Task: estimate the r2SCAN meta-GGA result for Au2MgBa6 [Immm].
Answer: electrons outside the atoms per formula unit 0.24

Q: What does r2SCAN meta-GGA give for Ni6La12P [Im-3]?
A: The electrons outside the atoms per formula unit is 0.36.